Computed values

DFT-r2SCAN predicts that Y substituting for Sc (12-fold site) in Sc4CSe3 (Cmmm) (1 in 16) has a unit-cell edge length a of 7.630 Å, a length of lattice vector b of 10.65 Å, a lattice constant c of 3.683 Å, a mean dopant–nearest-neighbour distance of 2.502 Å and a change in average atomic volume of 1.388 %.
DFT-r2SCAN gives a Sn_Al center (site 4 of 4) in Al₂BP₂As (No. 156) (1 in 16) a unit-cell edge length a of 3.720 Å, a lattice constant c of 18.57 Å, an average distance from the dopant site to its 4 nearest neighbors of 2.510 Å and a change in average atomic volume of 0.890 %.
DFT-r2SCAN predicts that a Li_Mg center in MgZnSiO₄ (No. 26) (1 in 4) has a unit-cell edge length a of 2.767 Å, a length of lattice vector b of 4.947 Å, a lattice constant c of 9.246 Å, an average distance from the dopant site to its 6 nearest neighbors of 2.204 Å and a change in average atomic volume of 0.334 %.
DFT-r2SCAN predicts that a Nb_Ca center in davemaoite (calcium metasilicate) (No. 221) (1 in 8) has a unit-cell edge length a of 3.575 Å, an average distance from the dopant site to its 12 nearest neighbors of 2.542 Å and a change in average atomic volume of 0.345 %.
DFT-r2SCAN predicts that an I_Te center (site 3 of 6) in ordered Cd₀.₂₅Zn₀.₇₅S₀.₂₅Te₀.₇₅ (No. 6) (1 in 12) has a unit-cell edge length a of 10.25 Å, a length of lattice vector b of 4.292 Å, a lattice constant c of 10.26 Å, an average distance from the dopant site to its 4 nearest neighbors of 2.931 Å and a change in average atomic volume of 1.715 %.
DFT-HSE06 gives BeZn₃Se₄ (No. 121) a unit-cell edge length a of 5.558 Å, a lattice constant c of 11.09 Å, a ρ of 5.051 g/cc, a ⟨dNN⟩ of 2.328 Å and a smallest interatomic separation of 2.248 Å.
DFT-r2SCAN gives Y₂RuNiGa₄ (No. 38) a unit-cell edge length a of 6.802 Å, a length of lattice vector b of 4.111 Å and a lattice constant c of 10.16 Å.
DFT-r2SCAN predicts that Al₂GeTe (No. 122) has a unit-cell edge length a of 5.979 Å, a lattice constant c of 11.96 Å, a ρ of 3.951 g/cc, a ⟨dNN⟩ of 2.523 Å and a Ge–neighbour distance averaged over the 4 closest atoms of 2.449 Å.
DFT-HSE06 predicts that potassium manganese chloride (No. 140) has a unit-cell edge length a of 7.005 Å and a lattice constant c of 10.25 Å.
DFT-r2SCAN gives a Re_Fe center (site 1 of 2) in iron(II,III) oxide (No. 38) (1 in 18) a unit-cell edge length a of 9.892 Å, a length of lattice vector b of 2.791 Å, a lattice constant c of 9.872 Å, an average distance from the dopant site to its 6 nearest neighbors of 2.033 Å and a change in average atomic volume of 1.271 %.
DFT-r2SCAN predicts that a Sn_In center in Hf₂CrIn (No. 123) (1 in 8) has a unit-cell edge length a of 3.332 Å, a lattice constant c of 6.823 Å, an average distance from the dopant site to its 14 nearest neighbors of 3.187 Å and a change in average atomic volume of -0.146 %.
DFT-r2SCAN predicts that IrGeSe (No. 2) has a unit-cell edge length a of 6.150 Å, a length of lattice vector b of 6.156 Å and a lattice constant c of 6.262 Å.
r2SCAN+D3(BJ) predicts that a Cl_Se center in TaW₃S₆Se₂ (No. 25) (1 in 4) has a unit-cell edge length a of 3.228 Å, a length of lattice vector b of 12.48 Å, a lattice constant c of 5.586 Å, an average distance from the dopant site to its 3 nearest neighbors of 2.482 Å and a change in average atomic volume of -1.042 %.
DFT-r2SCAN predicts that a H_O center (3-fold site) in sodalite-type tetracalcium trialuminate (1 in 26) has a unit-cell edge length a of 8.802 Å, an average distance from the dopant site to its 2 nearest neighbors of 1.729 Å and a change in average atomic volume of 0.229 %.
DFT-r2SCAN predicts that Co substituting for Mn (site 1 of 2) in WMn2 (P63/mmc) (12.5% Co) has a unit-cell edge length a of 4.639 Å, a lattice constant c of 7.768 Å, an average distance from the dopant site to its 6 nearest neighbors of 2.389 Å and a change in average atomic volume of -0.553 %.
DFT-r2SCAN predicts that F substituting for N (next to 6 V) in ZrTi2V2N5 (R-3m) (1 in 20) (remark: doubtful) has a unit-cell edge length a of 3.031 Å, a lattice constant c of 37.08 Å, an average distance from the dopant site to its 6 nearest neighbors of 2.325 Å and a change in average atomic volume of 2.207 %.
DFT-r2SCAN predicts that a Tl_Cd center in cadmium cyanamide (No. 166) (1 in 8) has a unit-cell edge length a of 3.587 Å, a lattice constant c of 14.61 Å, an average distance from the dopant site to its 6 nearest neighbors of 2.547 Å and a change in average atomic volume of 2.682 %.
DFT-r2SCAN predicts that a Zr_Pt center in orthorhombic platinum silicide (25% Zr) has a unit-cell edge length a of 5.701 Å, a length of lattice vector b of 3.646 Å, a lattice constant c of 6.247 Å, an average distance from the dopant site to its 10 nearest neighbors of 2.795 Å and a change in average atomic volume of 7.647 %.
DFT-PBEsol gives a Cu_Mo center in D019 MoCo₃ (No. 194) (25% Cu) a unit-cell edge length a of 5.029 Å, a lattice constant c of 4.029 Å, an average distance from the dopant site to its 12 nearest neighbors of 2.504 Å and a change in average atomic volume of -0.444 %.
DFT-PBEsol predicts that an Ir_Co center (12-fold site) in La₂YCo₉ (No. 12) (1 in 27) has a unit-cell edge length a of 8.518 Å, a length of lattice vector b of 4.914 Å, a lattice constant c of 8.784 Å, an average distance from the dopant site to its 12 nearest neighbors of 2.804 Å and a change in average atomic volume of 1.235 %.
r2SCAN+D3(BJ) gives a Ge_Ga center (site 5 of 7) in ordered Ga₀.₈₇₅Al₀.₁₂₅Te₀.₅Se₀.₅ (No. 156) (1 in 21) a unit-cell edge length a of 3.922 Å, a lattice constant c of 33.00 Å, an average distance from the dopant site to its 4 nearest neighbors of 2.623 Å and a change in average atomic volume of -0.151 %.
DFT-r2SCAN predicts that SnGe₂ (No. 25) has a unit-cell edge length a of 4.217 Å, a length of lattice vector b of 4.230 Å and a lattice constant c of 18.03 Å.
DFT-r2SCAN predicts that a Sb_Te center (site 2 of 2) in BaAg₂Te₂ (No. 62) (1 in 16) has a unit-cell edge length a of 11.00 Å, a length of lattice vector b of 4.621 Å, a lattice constant c of 11.92 Å, an average distance from the dopant site to its 4 nearest neighbors of 2.771 Å and a change in average atomic volume of -0.297 %.
r2SCAN+D3(BJ) predicts that a Cl_S center (site 4 of 6) in ScSb₃S₆ (No. 11) (1 in 24) has a unit-cell edge length a of 11.04 Å, a length of lattice vector b of 3.705 Å, a mean dopant–nearest-neighbour distance of 2.809 Å and a change in average atomic volume of 0.495 %.
DFT-r2SCAN gives La₃RhNi₂Sn₃ (No. 189) a unit-cell edge length a of 7.472 Å, a lattice constant c of 4.190 Å, a ρ of 8.140 g/cc, a ⟨dNN⟩ of 2.903 Å and a smallest interatomic separation of 2.800 Å.
DFT-r2SCAN gives Ni substituting for Fe (site 3 of 4) in Fe4Co (P-3m1) (4.17% Ni) a unit-cell edge length a of 2.433 Å, a lattice constant c of 19.31 Å and a change in average atomic volume of 0.199 %.
DFT-r2SCAN predicts that Ti₃AsSe₃ (No. 176) has a unit-cell edge length a of 9.925 Å, a lattice constant c of 3.579 Å, a ρ of 4.953 g/cc, a ⟨dNN⟩ of 2.565 Å and a smallest interatomic separation of 2.562 Å.
DFT-r2SCAN predicts that In3GaN2As2 (Cm) has a unit-cell edge length a of 12.38 Å, a length of lattice vector b of 3.850 Å and a lattice constant c of 6.744 Å.
As measured, La2O3 (P-3m1) has a density of 6.51 g/cm³ (theoretical full density). DFT-HSE06 predicts that lanthanum oxide (No. 167) has a unit-cell edge length a of 6.220 Å, a lattice constant c of 15.72 Å, a ρ of 6.163 g/cc, a ⟨dNN⟩ of 2.394 Å and a smallest interatomic separation of 2.394 Å.
DFT-r2SCAN gives a Ga_Sn center in PdNiCuSn (No. 119) (1 in 8) a unit-cell edge length a of 3.913 Å, a lattice constant c of 7.307 Å, an average distance from the dopant site to its 12 nearest neighbors of 2.654 Å and a change in average atomic volume of -1.408 %.
DFT-r2SCAN gives a Pb_In center in InAu₅Sb₂ (No. 11) (1 in 4) a unit-cell edge length a of 4.888 Å, a length of lattice vector b of 12.21 Å, a lattice constant c of 6.051 Å, an average distance from the dopant site to its 3 nearest neighbors of 3.117 Å and a change in average atomic volume of 1.418 %.
DFT-r2SCAN gives a Pb_Ge center in spinel nickel germanate (1 in 4) a unit-cell edge length a of 8.343 Å, an average distance from the dopant site to its 4 nearest neighbors of 2.075 Å and a change in average atomic volume of 4.472 %.